Simulation summary

When Li$_8$Pt (space group I4/mmm, #139) is calculated with r²SCAN, the density is 2.734 g/cm³, the mean distance to the nearest neighbour is 2.646 Å, the lattice constant a is 8.653 Å, the lattice constant c is 4.066 Å and the mean distance from the Li site to its 12 nearest neighbours is 2.908 Å.